Simulation summary

## Co₂Pt₃ (I4/mmm), (110) face, 7.6 Å thick film
GGA-PBEsol results
DOS near E_F (about ±0.2 eV): 1.319 states/eV per atom
DOS spin polarization near E_F: -51.66 %
largest on-site spin moment: 2.035 μ_B

## Sc₂Rh₅P₂ (P4/mmm), neutral P-on-Rh antisite defect (P_Rh) (14-fold site), 36-atom simulation cell, with respect to the elemental phases
HSE results
remark: doubtful: it includes the strain energy of another functional's geometry
E_form: 0.00 eV

## MgPb2SnTe4 (P2/m), Sb substituting for Pb (site 1 of 2), 1 in 8
r²SCAN results
a-axis lattice constant: 7.740 Å
b-axis length: 4.484 Å
cell length c: 7.792 Å
average bond length at the dopant site (6 nearest neighbors): 3.139 Å
relative change in volume per atom: -0.805 %

## antifluorite Mg₂Si, (311) face, 17.2 Å thick film
rSCAN results
electron affinity: 3.81 eV

## Mg2RhAl3 (P63/mmc), neutral Mg vacancy, 36-atom cell
r²SCAN results
mean outward displacement of first-shell atoms from the defect site: -0.003 Å
greatest distance moved by any host atom: 0.148 Å

## Ca₄Zn₂Cd₂AsP₃ (Pm)
r2SCAN0 results
remark: doubtful: it includes the strain energy of another functional's geometry
excess enthalpy over a mechanical mixture of P2/m Ca₂ZnCdP₂ and P2/m Ca₂ZnCdAs₂: 0.400 meV per atom

## Pb4SnSe2Te3 (Imm2), (010) surface, 12.6 Å film
HISS results
VBM depth below vacuum: 4.78 eV

## Y₂S₂Se (Immm), (010) face, 10.7 Å thick film
HSE results
calculated electronic band gap: 2.92 eV

## ZrTaN3 (Pnma), (100) surface, 5.7 Å film
GGA-PBEsol results
electron affinity: 4.40 eV

## La₃Cu₂Al₃ (P2₁/m), Zn incorporated on the Al sublattice (Zn_Al) (9-fold site), 1 in every 12 substituted
HSE results
DOS near E_F (about ±0.4 eV): 0.595 states/eV per atom

## columbite-type SnO₂, (110) face, 7.3 Å thick film
r2SCAN+D3(BJ)-ATM results
surface energy γ: 1.57 J/m2

## CaHfO₃ (Cmcm), Na incorporated on the Ca sublattice (Na_Ca) (4-fold site), 1 in every 8 substituted
HSE results
calculated largest spacing between adjacent energy levels near the Fermi level: 5.646 eV
calculated occupied-unoccupied gap: 0.000 eV

## CoSi (Pnma), (100) surface, 7.9 Å film
HSE results
calculated electronic band gap: 0.00 eV

## Hf2RuGe2 (P4/mbm), neutral Ru vacancy, 30-atom cell, from the pure elements
r2SCAN+SOC results
remark: doubtful: it includes the strain energy of another functional's geometry
E_form: 2.27 eV

## Ti₂In (P6₃/mmc), neutral O in an interstitial position (Oᵢ), 36-atom simulation cell, with respect to the elemental phases
SevenNet-l3i5 (machine-learned potential) results
remark: doubtful: the cell, or its vacuum, may be too small for this result
E_form: -4.27 eV

## Mn2GeO4 (Pbam), (010) surface, 13.9 Å film
rigid-ion Morse (force field) results
remark: not the ground state
surface energy γ: 1.62 J/m2

## VSnS₃Te (P3m1), neutral S vacancy (Vac_S) (site 1 of 3), 24-atom simulation cell, with respect to the elemental phases
HSE06+D3(BJ) results
remark: doubtful: it includes the strain energy of another functional's geometry
E_form: 3.37 eV

## Cu₂Sb₂Se₅, 2D sheet
r²SCAN results
a-axis lattice constant: 3.967 Å
b-axis length: 6.473 Å
z_max − z_min of the atomic positions: 6.047 Å

## CsZnAs (C2/m)
r²SCAN results
a-axis lattice constant: 14.54 Å
b-axis length: 4.198 Å
cell length c: 6.758 Å

## La₂Pt₄Ga₃Si (C222)
SCAN+rVV10 results
DOS near E_F (about ±0.4 eV): 0.470 states/eV per atom

## GdTlSe₂ (R-3m), (11-20) face, 4.1 Å thick film
r²SCAN results
electron affinity: 2.98 eV

## NbWMo₂Si₈ (I4/mmm), neutral W-on-Mo antisite defect (W_Mo), supercell size: 24 atoms
WC results
DOS near E_F (about ±0.4 eV): 0.234 states/eV per atom

## MnPt₄PdAs (P4/mmm), neutral Pt-on-Pd antisite defect (Pt_Pd), supercell size: 28 atoms
r²SCAN results
DOS near E_F (about ±0.4 eV): 0.386 states/eV per atom
DOS spin polarization near E_F: 21.79 %
net spin magnetisation per cell: 18.67 μ_B
largest on-site spin moment: 4.279 μ_B

## Fe₅Pd₇ (C2/m), (100) face, 6.6 Å thick film
LDA results
net spin moment: 1.46 μB per atom

## Sr₃Au₂Ge₂ (C2/m), (001) face, 7.2 Å thick film
PET-OMAD-S (machine-learned potential) results
surface energy γ: 0.79 J/m2

## rutile-type SiO₂, Ir incorporated on the Si sublattice (Ir_Si), 1 in every 16 substituted
SCAN+rVV10 results
net spin magnetisation per cell: 1 μ_B
largest on-site spin moment: 0.659 μ_B

## Y₉In₃O₂ (P-3m1), Pb incorporated on the In sublattice (Pb_In) (site 1 of 2), 1 in every 6 substituted
HISS results
DOS near E_F (about ±0.4 eV): 0.722 states/eV per atom

## Ba₂CaPt₇B₂ (C2/m), neutral Pt vacancy (V_Pt) (12-fold site), 36-atom simulation cell, with respect to the elemental phases
GGA-PBEsol results
E_form: 1.79 eV

## AgLiCdSiSe2S2 (P1)
r²SCAN results
median optical transition energy: 6.091 eV
excess enthalpy over a mechanical mixture of I-4 AgLiCdSiS₄ and I-4 AgLiCdSiSe₄: 1.801 meV per atom

## RhPdCuAl (F-43m), neutral Rh vacancy (V_Rh), supercell size: 32 atoms
HSE results
DOS near E_F (about ±0.4 eV): 0.190 states/eV per atom

## RuNiGeSi (P2₁)
SevenNet-0 (machine-learned potential) results
remark: without LO-TO splitting
maximum zone-center phonon frequency (no LO-TO splitting): 384 1/cm

## CoCr₂Se₄ (C2/m), (001) face, 10.9 Å thick film
PBEsol+DMFT results
remark: doubtful: the cells may differ in a second way, such as a distortion that only some of them made, so their differences needn't come from the stated change
largest screened d-shell local moment in the paramagnetic phase: 2.678 μ_B
largest equal-time local magnetic moment of any d shell: 3.073 μ_B